Calculated properties

CdRbCl2Br [P4/mmm, #123], +2% [001] uniaxial strain
functional: r2SCAN+D3(BJ)
cell volume per atom: 29.7 A^3/atom